When BSb (space group P63mc) is calculated with GGA-PBE, the atomic volume is 18 Å³ per atom.